In2CS [I-42d] (+3% uniaxial strain along [110]) was studied in HSE, where its strong-absorption edge at α = 10 × 10⁴ cm⁻¹ equals 3.034 eV, its R at 589 nm equals 22.34 %, its refractive index at 589 nm equals 2.779, its extinction coefficient k at 589 nm equals 0.181, its refractive index at 193 nm equals 2.232 and its extinction coefficient k at 193 nm equals 2.075.